- Ti2InN (P-3m1, no. 164): r2SCAN net moment 0.00 μB/atom
- KTa2W4N8 (Pmm2, no. 25): r2SCAN net moment 0.00 μB/atom
- La6Zn2O6Te2Se3 (I-4m2, no. 119): r2SCAN net moment 0.00 μB/atom
- CsZnSi3As5 (P2221, no. 17): HSE06+D3 net moment 0.00 μB/atom
- Si2BP (I-42d, no. 122): r2SCAN net moment 0.00 μB/atom
- Ir4B5 (P63/mmc, no. 194): r2SCAN net moment 0.00 μB/atom
- CsTi3O6 (Immm, no. 71): r2SCAN (remark: the magnetic order is undecided) net moment 0.10 μB/atom
- arsenic pentaselenide (Fdd2, no. 43): r2SCAN+rVV10 net moment 0.00 μB/atom
- lithium yttrium iodide (C2, no. 5): r2SCAN net moment 0.00 μB/atom
- LaGeSe4 (P21/m, no. 11): r2SCAN+D4 net moment 0.00 μB/atom
- GdSb17As6S36 (P1, no. 1): r2SCAN+rVV10 (remark: the magnetic order is undecided) net moment 0.12 μB/atom
- CsSc2SnTe2 (P-3m1, no. 164): r2SCAN net moment 0.00 μB/atom
- NaBaAgSiO4 (P212121, no. 19): r2SCAN net moment 0.00 μB/atom
- Mg8(TeO4)(SO4)7 (Cmm2, no. 35): r2SCAN0 net moment 0.00 μB/atom
- ZnBeTeSe (R3m, no. 160): HSE06+D3 net moment 0.00 μB/atom
- NbMo3B4 (Cm, no. 8): r2SCAN net moment 0.00 μB/atom
- GaAlSiS4 (I-4, no. 82): r2SCAN net moment 0.00 μB/atom
- barium chromate (I41/a, no. 88): r2SCAN net moment 0.00 μB/atom
- KTaW2Te3 (P21/m, no. 11): r2SCAN+rVV10 net moment 0.00 μB/atom
- Lu2HfO4Se (R-3m, no. 166): r2SCAN net moment 0.00 μB/atom
- Ge31TcTe8Se24 (R3m, no. 160): r2SCAN+rVV10 net moment 0.00 μB/atom
- Sc5Ti2B8C2H2 (R3m, no. 160): r2SCAN net moment 0.00 μB/atom
- Ba3PS (P3m1, no. 156): r2SCAN+rVV10 (remark: the magnetic order is undecided) net moment 0.19 μB/atom
- Ba3Mo2O9 (R-3c, no. 167): r2SCAN+U net moment 0.00 μB/atom